crystal & system & method & remark & result \\
\hline
amorphous HfO2 with 6.7 OH per nm² & reaction O-H* + ZnEt2 → O-ZnEt* + C2H6 (ZnEt2 = diethylzinc) at a full inhibitor layer of butanethiol (bound by BuSH + OH* → C4H9S* + H2O; 3.3 per nm²), 1.19 nm² cell & ωB97M-V//r2SCAN+rVV10 & not checked against measurements; one patch of a glass that a learned potential made & apparent barrier (transition state vs. separated reactants) -0.17 eV; surface reaction barrier starting from the adsorbed state 0.60 eV; change in transition-state energy due to the inhibitor (inhibited − uninhibited, most favorable site on each) 0.09 eV; ΔE_r for forming the adsorbed products from the non-interacting reactants -1.81 eV; overall energy change of reaction from isolated reactants to isolated products -1.58 eV \\
bare TiN(100) & reaction Ru(tmm)(CO)3 → Ru(tmm)(CO)2* + CO* (Ru(tmm)(CO)3 = tricarbonyl(trimethylenemethane)ruthenium) at a full inhibitor layer of octylphosphonic acid (bound by OctPO3H2 → PC8H18O3* + ½ H2; 5.0 per nm²), less one molecule per cell,, 1.78 nm² cell & optB88-vdW//r2SCAN+rVV10 & not checked against measurements; from a constrained structure, not a true saddle & apparent barrier (transition state vs. separated reactants) 2.87 eV; change in transition-state energy due to the inhibitor (inhibited − uninhibited, most favorable site on each) 3.44 eV \\
methylated amorphous SiO₂ with 2.8 × 10¹⁴ Si-CH₃/cm² and 1.4 × 10¹⁴ OH/cm² (SiOCH model) & reaction Ru(tmm)(CO)3 → Ru(tmm)(CO)2* + CO (Ru(tmm)(CO)3 = tricarbonyl(trimethylenemethane)ruthenium) at a full inhibitor layer of 1,3-diisopropylimidazol-2-ylidene (bound by IiPr + H* → C9H17N2*; 0.7 per nm²), 1.45 nm² supercell & r2SCAN+rVV10 & not checked against measurements; from a constrained structure, not a true saddle; one patch of a glass that a learned potential made; the slab may have a lower form & apparent barrier (transition state vs. separated reactants) 2.00 eV; surface reaction barrier starting from the adsorbed state 2.55 eV; change in transition-state energy due to the inhibitor (inhibited − uninhibited, most favorable site on each) 0.80 eV \\
bare Cu(111) & reaction Ru(EtCp)2 → Ru(EtCp)* + EtCp* (Ru(EtCp)2 = bis(ethylcyclopentadienyl)ruthenium) at a full inhibitor layer of octylphosphonic acid (bound by OctPO3H2 → PC8H18O3* + ½ H2; 5.4 per nm²), 1.48 nm² cell & rev-vdW-DF2//r2SCAN+rVV10 & not checked against measurements; a surface atom is drawn up, over an unknown barrier; from a constrained structure, not a true saddle; the inhibitors move aside, over an unknown barrier & apparent barrier (transition state vs. separated reactants) 8.85 eV; surface reaction barrier starting from the adsorbed state 9.27 eV \\
bare Ru(0001) & reaction SiH(NMe2)3 → Si(NMe2)3* + H* (SiH(NMe2)3 = tris(dimethylamino)silane) at a full inhibitor layer of butanethiol (bound by BuSH → C4H9S* + ½ H2; 5.7 per nm²), less one molecule per cell,, 1.57 nm² cell & rev-vdW-DF2//r2SCAN+rVV10 & not checked against measurements; a higher saddle may lie on the way & apparent barrier (transition state vs. separated reactants) 2.58 eV; surface reaction barrier starting from the adsorbed state 3.11 eV \\
bare (110) face of tungsten & reaction Hf(NMe2)4 → Hf(NMe2)3* + NMe2* (Hf(NMe2)4 = tetrakis(dimethylamido)hafnium) at a full inhibitor layer of imidazole (bound by imidazole → C3H3N2* + ½ H2; 6.1 per nm²), 1.48 nm² supercell & rev-vdW-DF2//r2SCAN+rVV10 & not checked against measurements; from a constrained structure, not a true saddle & apparent barrier (transition state vs. separated reactants) 5.16 eV; surface reaction barrier starting from the adsorbed state 5.75 eV; change in transition-state energy due to the inhibitor (inhibited − uninhibited, most favorable site on each) 8.16 eV \\